{"formula": "a 2-atom W cluster on hydroxylated monoclinic HfO2(-111), with 2.3 terminal OH and 2.3 bridging OH per nm²", "case": "lowest flat-lying form", "xc": "r2SCAN+rVV10", "closest W···W contact within the cluster [Å]": 2.29, "nearest-neighbour distance to surface O [Å]": 2.10, "total Bader charge of the cluster [e]": 0.70, "cluster net spin magnetic moment from Hirshfeld analysis [μB]": 1.6, "adhesion energy of the cluster to the support, without cluster relaxation energy (positive = attractive) [eV]": 3.88}
{"formula": "W_4/Gr", "case": "lowest-energy structure lying parallel to the surface", "xc": "r2SCAN+rVV10", "closest W···W contact within the cluster [Å]": 2.34, "nearest-neighbour distance to surface C [Å]": 2.21, "total Bader charge of the cluster [e]": 1.46, "cluster net spin magnetic moment from Hirshfeld analysis [μB]": 0.3, "adhesion energy of the cluster to the support, without cluster relaxation energy (positive = attractive) [eV]": 1.96}